Simulation summary

Formula	Space group	Theory	Remark	Result	expt.
rubidium tin arsenide (RbSn₃As₃)	Pnma, #62	hybrid DFT (HSE06)	-	theoretical least direct gap 1.18 eV; theoretical band gap with spin-orbit coupling 0.98 eV; theoretical least direct gap with spin-orbit coupling 1.17 eV	-
C₁₃H₁₆FNO	P2₁, #4	r2SCAN+rVV10	-	theoretical least direct gap 3.91 eV	-
lanthanum osmium oxide (La₃Os₂O₁₀)	C2/m, #12	hybrid DFT (HSE06)	-	theoretical least direct gap 1.33 eV	-
NbP₂S₆	P1, #1	hybrid DFT (HSE06)	-	theoretical least direct gap 1.31 eV	-
Mg8Sn3Ge	Pm-3m	hybrid DFT (HSE06)	-	theoretical least direct gap 0.37 eV; theoretical band gap with spin-orbit coupling 0.22 eV; theoretical least direct gap with spin-orbit coupling 0.22 eV	-
Cs₂LiNdB₂O₆	Pbcm, #57	hybrid DFT (HSE06)	4f levels left out	theoretical least direct gap 6.34 eV	-
Zr₃As₄O₂₀	P1̄, #2	hybrid DFT (HSE06)	-	theoretical least direct gap 3.15 eV	-
Li₃NaGeO₄	I4₁/a, #88	DFT (r2SCAN)	-	theoretical least direct gap 4.58 eV	-
C₂₆H₃₆N₂O₄	P1̄, #2	hybrid DFT (HSE06)	-	theoretical least direct gap 3.49 eV; theoretical band gap with spin-orbit coupling 3.49 eV	-
BaZnCm₂O₅	I4/mcm, #140	hybrid DFT (HSE06)	-	theoretical least direct gap 4.67 eV; theoretical band gap with spin-orbit coupling 4.16 eV	-
ordered Mg₀.₅Cd₀.₅S	P1, #1	DFT (r2SCAN)	-	theoretical least direct gap 2.45 eV	-
cesium bismuth mercury chloride (CsBiHgCl₆)	P312, #149	hybrid DFT (HSE06)	-	theoretical least direct gap 4.33 eV; theoretical band gap with spin-orbit coupling 3.87 eV; theoretical least direct gap with spin-orbit coupling 3.87 eV	-
indium chromium vanadium chloride (InCrVCl₆)	P312, #149	hybrid DFT (HSE06)	-	theoretical least direct gap 1.75 eV	-
strontium indium gallium fluoride (SrInGaF₆)	P312, #149	hybrid DFT (HSE06)	-	theoretical least direct gap 4.97 eV; theoretical band gap with spin-orbit coupling 4.77 eV	-
CsGeB₃O₇	Pna2₁, #33	hybrid DFT (HSE06)	-	theoretical least direct gap 6.72 eV; theoretical band gap with spin-orbit coupling 6.72 eV	band gap 5.76 eV
Zn5Al2S8	I-4m2	GW (G₀W₀@r2SCAN)	-	theoretical least direct gap 4.09 eV; quasiparticle weight at valence top 0.78; quasiparticle weight at conduction bottom 0.81; theoretical band gap with spin-orbit coupling 4.07 eV; theoretical least direct gap with spin-orbit coupling 4.07 eV	-
Ra2Cu2NpSe5	C2/m	hybrid DFT (HSE06)	-	theoretical least direct gap 1.47 eV	-
NiLi₄SbO₆	C2, #5	hybrid DFT (HSE06)	-	theoretical least direct gap 2.39 eV; theoretical band gap with spin-orbit coupling 2.28 eV	-
cesium plutonium fluoride (CsPuF₃)	C2/m, #12	hybrid DFT (HSE06)	-	theoretical least direct gap 0.85 eV	-
sodium manganese uranium sulfide (Na₃Mn₂US₆)	C2/m, #12	hybrid DFT (HSE06)	-	theoretical least direct gap 2.26 eV	-
W₂Ca₃Si₃O₁₂	Ia3̄d, #230	r2SCAN+U	-	theoretical least direct gap 2.95 eV; theoretical band gap with spin-orbit coupling 2.86 eV	-
rubidium lithium thallium fluoride (RbLiTlF₅)	C2/c, #15	hybrid DFT (HSE06)	-	theoretical least direct gap 5.20 eV; theoretical band gap with spin-orbit coupling 5.18 eV; theoretical least direct gap with spin-orbit coupling 5.18 eV	-
C₃H₈Cl₅N₂NaO₂Os	P1̄, #2	hybrid DFT (HSE06)	-	theoretical least direct gap 1.76 eV	-
cesium neptunium tin selenide (Cs₂Np₂SnSe₆)	C2/m, #12	r2SCAN+rVV10	-	theoretical least direct gap 0.75 eV	-
francium radium americium oxide (Fr₂RaAm₂O₇)	I4/mmm, #139	hybrid DFT (HSE06)	-	theoretical least direct gap 2.73 eV	-
LaTl₃Sb₂Te₆	C2/m, #12	r2SCAN+rVV10	-	theoretical least direct gap 1.15 eV; theoretical band gap with spin-orbit coupling 0.55 eV	-
lithium thallium rhodium bromide (LiTl₂RhBr₆)	P3̄m1, #164	hybrid DFT (HSE06)	-	theoretical least direct gap 2.74 eV; theoretical band gap with spin-orbit coupling 2.51 eV; theoretical least direct gap with spin-orbit coupling 2.69 eV	-
strontium palladium iridium oxide (Sr₂PdIrO₆)	C2/m, #12	hybrid DFT (HSE06)	-	theoretical least direct gap 1.75 eV	-
magnesium chromium nitride (MgCrN₂)	Pna2₁, #33	hybrid DFT (HSE06)	-	theoretical least direct gap 0.82 eV	-
NaGaGeO4	I-4	DFT (r2SCAN)	-	theoretical least direct gap 4.20 eV	-
C₉H₁₀AgNO₃	P2₁, #4	hybrid DFT (HSE06)	-	theoretical least direct gap 4.60 eV; theoretical band gap with spin-orbit coupling 4.38 eV	-
magnesium manganese oxide (Mg₂MnO₄)	Cmmm, #65	hybrid DFT (HSE06)	-	theoretical least direct gap 4.41 eV	-